DFT results

1. zinc tungsten oxide (ZnWO3) in C2/m, monoclinic: r2SCAN+U net moment per magnetic atom with spins free to turn 0.00 μB
2. ordered FeGa1.5Al2.5 in C2, monoclinic: r2SCAN net moment 0.00 μB/atom
3. Ag1 As5 Si3 in C2/m, monoclinic: r2SCAN+rVV10 energy of formation -0.06 eV/atom
4. magnesium cobalt iron oxide (Mg4CoFe10O20) in I41/a, tetragonal, transition: Curie: r2SCAN+U fit to orders (remark: from a doubtful fit) Curie-Weiss temperature by the fit to orders -41 K
5. intermetallic UZrMo4 in R3m, rhombohedral: r2SCAN density 10.48 g/cm³, energy above competing phases 244 meV/atom, cohesive energy 5.43 eV/atom, states at Fermi level 1.11 per eV per atom
6. Fe9F31 in P1: r2SCAN+U largest atomic moment 4.08 μB, magnetisation 0.11 T, lead of parallel spins over the best other order -142 meV per magnetic atom
7. lanthanum hafnium oxide (La2HfO5) in Cmc21, orthorhombic: r2SCAN bulk modulus 104 GPa
8. Rb2HfTaTe6 in Fm-3m: r2SCAN+rVV10 net moment 0.00 μB/atom
9. As2 S3 Si3 in P42/mnm, tetragonal: r2SCAN+rVV10 volume 29.9 Å³/atom
10. magnesium nickel sulfide (MgNi4S5) in I-4, tetragonal: r2SCAN+rVV10 energy of formation -0.60 eV/atom
11. As3 Ba1 La3 S1 in P2/m, monoclinic: r2SCAN energy of formation -1.97 eV/atom
12. tetragonal scheelite BiVO4 in I41/a: r2SCAN bulk modulus 138 GPa; vs experimental value: BiVO4 (C2/c): bulk modulus = 150 GPa
13. Cu3Au-type VPt3: LDA net moment 0.32 μB/atom; vs experimental value: saturation moment per atom = 0.0253 μB (Cu3Au type, atomically ordered)
14. magnesium iron oxide (MgFe4O5) in C2/m, monoclinic: r2SCAN+U shear modulus 71 GPa, Young's modulus 186 GPa
15. zinc manganese tin oxide (Zn2MnSnO6) in P-1, triclinic: r2SCAN+U+rVV10 energy of formation -1.81 eV/atom
16. calcium copper oxide (CaCuO2) in Cmmm, orthorhombic: r2SCAN+U largest atomic moment 0.58 μB, magnetisation 0.00 T, lead of parallel spins over the best other order -122 meV per magnetic atom; vs experimental value: CaCuO2 (P4/mmm): ordered moment = 0.51 μB (for Cu)